Computed values

formula & symmetry & functional & min. Zr–1NN distance [Å] & distance from Zr to its farthest first-shell neighbor [Å] \\
\hline
ordered Hf0.5Zr0.5O2 & #11 & PBEsol & 2.070 & 2.078 \\